rocksalt zinc monosulfide (Fm-3m)
functional: r2SCAN
remark: doubtful: the gap is so narrow that the bands may be crossed or inverted
theoretical direct band gap: 2.769 eV
experiment: ZnS (zinc blende, F-43m): band gap = 3.7 eV